Calculated properties

- reduced-density amorphous InGaZnO4 (ρ = 4.75 g cm⁻³), O atom (of those within 4 Å) whose 1s level changes most at an O vacancy (charge 0): r²SCAN with half a core hole (remark: such values missed their lab check; a learned potential made the glass; some sites aren't minima in HSE06; some sites include a lasting rearrangement of the glass) change in centroid energy of an atom's O K-edge absorption on introducing the defect, average of 15 sites -0.07 eV, O K-edge absorption centroid shift relative to the same atom without the defect, minimum over 15 sites -0.38 eV, O K-edge absorption centroid shift relative to the same atom without the defect, maximum over 15 sites 0.46 eV, SD (1σ) of the shift in O K-edge XANES centroid energy over 15 sites 0.22 eV, shift in the centre of gravity of the O K-edge absorption with respect to the same atom in the absence of the defect, mean across the 3 sites with 2 In and 1 Ga bonded neighbours 0.03 eV, shift of the centroid of the O K-edge absorption (relative to the same atom without the defect, mean over the 4 sites where it's bonded to 1 In, 1 Ga and 1 Zn) -0.21 eV